DFT results

r2SCAN predicts that In2Ga2P3As [Amm2] has a m$_e$* of 0.09 m₀.